First-principles data

Si(100)-(2×1), with one H on each dimer atom, carrying the product of Ru(dmbd)(CO)3 → Ru(dmbd)(CO)2* + CO, H2 adsorbed, surface cell area 1.18 nm²; r2SCAN+rVV10; shortest H–H distance between the molecule and the surface: 2.59 Å
bare Mo(110) surface, full inhibitor layer of benzenethiol (bound by PhSH → C6H5S* + ½ H2), A = 1.54 nm², θ = 2.0 molecules nm⁻²; r2SCAN+rVV10; mean interatomic distance of the S-Mo bonds to the surface: 2.56 Å; mean interatomic distance of the C-Mo bonds to the surface: 2.45 Å; mean Q_Bader of a molecule's largest adsorbed fragment: -1.63 e; change in the surface-normal dipole moment per cell compared with the uninhibited surface, positive if its positive end is on the vacuum side: 0.86 e Å
bare Ru(0001) surface, reaction Ru(tmm)(CO)3 → Ru(tmm)(CO)2* + CO* (Ru(tmm)(CO)3 = tricarbonyl(trimethylenemethane)ruthenium) at a full inhibitor layer of diethyl sulfide (bound by Et2S → C2H5S* + C2H5*; 2.5 per nm²), 1.57 nm² supercell, gas pressure 10 Pa; transition-state theory on rev-vdW-DF2//r2SCAN+rVV10 (remark: not checked against measurements; from a constrained structure, not a true saddle; the inhibitors move aside, over an unknown barrier; the top may be a constrained point on the way into the layer; with estimated vibrations); log10 of the site-normalized net reaction rate in s⁻¹ at 150 °C, with competing channels neglected: -9.5; log10 of the site-normalized net reaction rate in s⁻¹ at 250 °C, with competing channels neglected: -7.9; log10 of the site-normalized net reaction rate in s⁻¹ at 350 °C, with competing channels neglected: -6.7
2×1 reconstruction of the Si0.5Ge0.5 (100) surface terminated with one hydrogen per dimerized atom, reaction Ge-H* + MoO2Cl2 → Ge-Cl* + MoHO2Cl, 1.22 nm² supercell, gas pressure 10 Pa; transition-state theory on rev-vdW-DF2//r2SCAN+rVV10 (remark: this method missed its lab check on sticking probabilities; one random arrangement of the alloy); Arrhenius activation energy Ea with the adsorbed state as initial state, T = 250 °C: 0.76 eV; log10 of the surface reaction rate constant relative to the adsorbed state, k in s⁻¹, T = 250 °C: 4.9; lg(k_rev/s⁻¹), T = 250 °C: 10.5; log10 of the reaction probability per surface collision at 250 °C: -9.0
amorphous HfO2 surface with an OH density of 6.7 nm⁻², reaction Hf(NMe2)4 → HfC8H24N4(H)* (in which the surface's O-H bond parts, with what it took from the surface in brackets; Hf(NMe2)4 = tetrakis(dimethylamido)hafnium) at a full inhibitor layer of butanoic acid (bound by nPrCOOH + OH* → C4H7O2* + H2O; 5.0 per nm²), surface cell area 1.19 nm²; optB88-vdW//r2SCAN+rVV10 (remark: not checked against measurements; a higher saddle may lie on the way; a surface atom is drawn up, over an unknown barrier; an unconfirmed saddle; one patch of a glass that a learned potential made); ETS relative to the separated reactants: 2.19 eV; barrier height measured from the adsorbed state: 3.16 eV
a-TiO2/O-Mo(PhEt)(PhEt·H)* with 4.1 OH nm⁻², formed via O-H* + Mo(PhEt)2 → O-Mo(PhEt)(PhEt·H)*, reaction Mo(PhEt)(PhEt·H)* + H2 → Mo(PhEt·H)(H2)* + PhEt (with the co-reactant's H-H bond parted), surface cell area 1.46 nm²; optB88-vdW//r2SCAN+rVV10 (remark: not checked against measurements; one patch of a glass that a learned potential made; the precursor's own reaction is doubtful); overall reaction energy, separated reactants to separated products: 1.02 eV
TiN(100) (clean surface), reaction [C4H11O3Si]* + Mo(CO)6 → [C4H11O3Si]Mo(CO)5* + CO at a full inhibitor layer of butyltrihydroxysilane (bound by Si(nBu)(OH)3 → SiC4H11O3* + ½ H2; 5.6 per nm²), less one molecule per cell,, 1.78 nm² supercell, gas pressure 10 Pa; transition-state theory on rev-vdW-DF2//r2SCAN+rVV10 (remark: not checked against measurements; a higher saddle may lie on the way; a structure isn't fully relaxed; from a constrained structure, not a true saddle; with estimated vibrations); lg(k_rev/s⁻¹), T = 250 °C: 3.8; log10 of the reaction probability per surface collision at 250 °C: -32.0
amorphous Al2O3 surface with an OH density of 7.2 nm⁻², H2 adsorbed on a full inhibitor layer of trimethoxy(phenyl)silane (bound by SiPh(OMe)3 + H* → SiC8H11O2* + CH4O; 1.8 per nm²), surface cell area 1.11 nm²; r2SCAN+rVV10 (remark: one patch of a glass that a learned potential made; the slab has a lower form); change in the surface-normal dipole moment per cell on adsorption, positive if its positive end is on the vacuum side: 0.00 e Å; zero-point vibrational energy correction to E_ads: 0.08 eV; adsorption entropy ΔS_ads at 250 °C and 1 bar, harmonic approximation: -89 J/(mol K)
amorphous SiO2 surface with an OH density of 4.1 nm⁻², reaction O-H* + Ru(EtCp)2 → O-Ru(EtCp)* + EtCpH (Ru(EtCp)2 = bis(ethylcyclopentadienyl)ruthenium) at a full inhibitor layer of 1,3-diisopropylimidazol-2-ylidene (bound by IiPr + H* → C9H17N2*; 0.7 per nm²), 1.45 nm² supercell, gas pressure 10 Pa; transition-state theory on HSE06-D3(BJ)//r2SCAN+rVV10 (remark: not checked against measurements; one patch of a glass that a learned potential made; the product can fall back, so it assumes a further step that takes 1 s; the slab has a lower form; with estimated vibrations); log10 of the site-normalized net reaction rate in s⁻¹ at 250 °C, with competing channels neglected: -15.3; log10 of the site-normalized net reaction rate in s⁻¹ at 350 °C, with competing channels neglected: -12.2
bare cubic TaN(100), distorted, reaction Hf(NO3)4 → HfN2O7* + NO2* + NO3* (in which further bonds part too), 1.54 nm² cell; RPBE//r2SCAN+rVV10 (remark: not checked against measurements; a structure isn't fully relaxed; its electronic state is in doubt; other bonds change too; the ideal slab's distortion is peculiar to this cell); E(adsorbed products) − E(separated reactants): -10.39 eV
bare W(110) surface, reaction Hf(NMe2)4 → C8H23HfN4* + H* (by C-H scission; Hf(NMe2)4 = tetrakis(dimethylamido)hafnium) at a full inhibitor layer of phenol (bound by phenol → C6H5O* + ½ H2; 2.7 per nm²), 1.48 nm² supercell, gas pressure 10 Pa; transition-state theory on optB88-vdW//r2SCAN+rVV10 (remark: not checked against measurements; a product has no bond to the surface, and might desorb; assumes that the H is carried off; with estimated vibrations); log10 of the site-normalized net reaction rate in s⁻¹ at 150 °C, with competing channels neglected: -1.7; log10 of the site-normalized net reaction rate in s⁻¹ at 250 °C, with competing channels neglected: -2.6; log10 of the site-normalized net reaction rate in s⁻¹ at 350 °C, with competing channels neglected: -3.3
amorphous MoO3 with 4.1 OH/nm² (model of the native oxide on Mo), reaction Ru(EtCp)2 → C14H17Ru* + H* (by C-H scission; Ru(EtCp)2 = bis(ethylcyclopentadienyl)ruthenium) at a full inhibitor layer of bis(dimethylamino)dimethylsilane (bound by SiMe2(NMe2)2 + H* → SiC4H12N* + C2H7N; 2.0 per nm²), less one molecule per cell,, surface cell area 1.46 nm²; HSE06-D3(BJ)//r2SCAN+rVV10 (remark: not checked against measurements; one patch of a glass that a learned potential made); E(adsorbed products) − E(separated reactants): -0.87 eV
bare Cu(100), reaction MoCl5 → MoCl5* (between the inhibitors) at a full inhibitor layer of butanethiol (bound by BuSH → C4H9S* + ½ H2; 5.9 per nm²), less one molecule per cell,, 1.01 nm² cell; r2SCAN+rVV10 (remark: not checked against measurements; the inhibitors move aside, over an unknown barrier; the reference layer relaxed to a lower form; the top may be a constrained point on the way into the layer); ETS relative to the separated reactants: -1.49 eV
amorphous Ta2O5 with 4.7 OH per nm², reaction Ru(PhEt)(Et-chd) → RuC8H12* + C8H10* (and then C8H10 leaves to the gas; Ru(PhEt)(Et-chd) = (1-ethyl-1,4-cyclohexadiene)(ethylbenzene)ruthenium), 1.27 nm² cell, gas at 10 Pa; transition-state theory on r2SCAN+rVV10 (remark: not checked against measurements; one patch of a glass that a learned potential made; the slab has a lower form); kB T² d ln k_des/dT for the gaseous product at 250 °C: 0.63 eV; log10 A (s⁻¹) for desorption of the gaseous product at 250 °C: 17.3; log10 of the desorption rate constant of the gaseous product in s⁻¹ at 250 °C: 11.2
bare NiSi(010), in the setting Pnma, whose b is the shortest axis, reaction MoO2Cl2 → MoO2Cl* + Cl*, 1.13 nm² cell; r2SCAN+rVV10 (remark: its electronic state is in doubt; the saddle may be that of another motion; the slab has a lower form); Bader net atomic charge of the reacting Si at the saddle point: 0.56 e; Bader net atomic charge of the reacting Mo at the saddle point: 2.05 e; Bader net atomic charge of the reacting Cl at the saddle point: -0.67 e
bare Ta(110) surface, reaction Hf(NMe2)4 → C8H23HfN4* + H* (by C-H scission; Hf(NMe2)4 = tetrakis(dimethylamido)hafnium), surface cell area 1.23 nm²; r2SCAN+rVV10 (remark: not checked against measurements); reaction energy from the separated reactants to the adsorbed products, with the surface annealed: -5.09 eV